DFT results

We ran r²SCAN on melt-quenched amorphous Mg21.2Si15.5Ta4.1O53.4N5.9 (remark: a learned potential made the glass) and found that its form. energy is -2.733 eV atom⁻¹.

We ran r2SCAN+rVV10 on amorphous Si37La35Hf17Ti11 oxide (remark: a learned potential made the glass) and found that its mass density is 5.279 g cm⁻³, its Young's modulus (Y) is 86.9 GPa, its cation coordination number (mean) is 5.70, its avg. bond length is 2.144 angstrom and its energy of formation from the elements is -3.45 eV atom⁻¹.

We ran r²SCAN on melt-quenched amorphous Hf18.5W7.3Al6.1O68.1 (remark: a learned potential made the glass) and found that its DC dielectric constant is 15.0.

When amorphous Si43N31H26 at 2.495 g/cm³ is calculated with r2SCAN with HSE06's shift (remark: a learned potential made the glass; this method failed a lab check: refractive index), the index of refraction at 633 nm is 2.497.

When melt-quenched amorphous C:H (71 at.% C and 29 at.% H, 2.306 g/cm3) is calculated with r2SCAN+rVV10 (remark: a learned potential made the glass), the Young's modulus (Y) is 294 GPa, the ⟨CN⟩ is 3.40, the avg. bond length is 1.474 angstrom, the energy of formation from the elements is 0.287 eV atom⁻¹ and the pressure P is 11 GPa.

When amorphous Si67La20Zr13 oxynitride with 35% N is calculated with r2SCAN+rVV10 (remark: a learned potential made the glass), the mass density is 3.984 g cm⁻³, the Young's modulus (Y) is 105 GPa, the cation coordination number (mean) is 4.84, the avg. bond length is 2.014 angstrom and the energy of formation from the elements is -2.51 eV atom⁻¹.

When melt-quenched amorphous Hf20.5Sc18.9O43N17.6 is calculated with r2SCAN+rVV10 (remark: a learned potential made the glass), the mass density is 7.168 g cm⁻³, the Young's modulus (Y) is 147 GPa, the cation coordination number (mean) is 5.82, the avg. bond length is 2.122 angstrom and the energy of formation from the elements is -3.15 eV atom⁻¹.

We ran r²SCAN on amorphous As32Ge24Te44 (remark: a learned potential made the glass) and found that its DC dielectric constant is 20.3.

When melt-quenched amorphous Ta17.5Ba10.5Al7O64.9 is calculated with r2SCAN+rVV10 (remark: a learned potential made the glass), the mass density is 6.335 g cm⁻³, the Young's modulus (Y) is 69.0 GPa, the cation coordination number (mean) is 6.04, the avg. bond length is 2.274 angstrom and the energy of formation from the elements is -3.20 eV atom⁻¹.

We ran r2SCAN+rVV10 on amorphous Ge40S37Se23 (remark: a learned potential made the glass) and found that its mass density is 3.715 g cm⁻³, its Young's modulus (Y) is 24.5 GPa, its ⟨CN⟩ is 2.76, its avg. bond length is 2.321 angstrom and its energy of formation from the elements is -0.218 eV atom⁻¹.

When melt-quenched amorphous Zn25Sn16.7O58.3 is calculated with r²SCAN (remark: a learned potential made the glass), the DC dielectric constant is 14.9.

When melt-quenched amorphous In30.7Sn3.7W3O62.5 is calculated with r2SCAN+rVV10 (remark: a learned potential made the glass), the mass density is 6.894 g cm⁻³, the Young's modulus (Y) is 103 GPa, the cation coordination number (mean) is 5.74, the avg. bond length is 2.132 angstrom and the energy of formation from the elements is -1.83 eV atom⁻¹.

When amorphous Hf39Si33Zr28 oxide is calculated with r2SCAN with HSE06's shift (remark: a learned potential made the glass), the theoretical E_Tauc is 5.50 eV and the index of refraction at 633 nm is 1.916.

When melt-quenched amorphous Sn15.1Zn14.3In10.4O60.2 is calculated with r²SCAN (remark: a learned potential made the glass), the DC dielectric constant is 15.6.

We ran r²SCAN on amorphous Si88H12 at 2.099 g/cm³ (remark: a learned potential made the glass) and found that its DC dielectric constant is 13.4.

When amorphous Zr53Si47 oxide is calculated with r²SCAN (remark: a learned potential made the glass), the DC dielectric constant is 11.3.

We ran r²SCAN on melt-quenched amorphous Al21.7Hf10.3Sr7.5O60.6 (remark: a learned potential made the glass) and found that its DC dielectric constant is 12.3.

We ran r2SCAN+rVV10 on melt-quenched amorphous Al22.1B14.6Si2.8O60.6 (remark: a learned potential made the glass) and found that its mass density is 2.656 g cm⁻³, its Young's modulus (Y) is 94.4 GPa, its cation coordination number (mean) is 3.99, its avg. bond length is 1.677 angstrom and its energy of formation from the elements is -2.91 eV atom⁻¹.

When amorphous As36S50Se14 is calculated with r2SCAN with HSE06's shift (remark: a learned potential made the glass; this method failed a lab check: Tauc gap, between like materials), the theoretical E_Tauc is 1.90 eV.

When melt-quenched amorphous germanium-antimony-tellurium (19 at.% Ge, 36 at.% Sb and 45 at.% Te) is calculated with r2SCAN with HSE06's shift (remark: a learned potential made the glass), the index of refraction at 1550 nm is 5.152.

We ran r²SCAN on amorphous Hf67Nb33 oxide (remark: a learned potential made the glass) and found that its DC dielectric constant is 18.8.

When melt-quenched amorphous Al33.8Si8.4O38.1N19.6 is calculated with r²SCAN (remark: a learned potential made the glass), the DC dielectric constant is 8.54.

When amorphous Ge34Si30Te36 is calculated with r²SCAN (remark: a learned potential made the glass), the DC dielectric constant is 19.6.

We ran r2SCAN with HSE06's shift on melt-quenched amorphous gallium-germanium-tellurium (28 at.% Ga, 31 at.% Ge and 41 at.% Te) (remark: a learned potential made the glass; this method failed a lab check: Tauc gap, between like materials) and found that its theoretical E_Tauc is 0.732 eV.